Simulation summary

Formula & Space group & Functional & Remark & Directionally averaged hole effective mass (harmonic mean) [m_0] \\
\hline
rhombohedral K$_{3}$LuBr$_{6}$ & R3 & LDA & doubtful & 1.276 \\
trigonal BaSrS$_{2}$O$_{8}$ & P$\bar{3}$m1 & r2SCAN & doubtful & 2.841 \\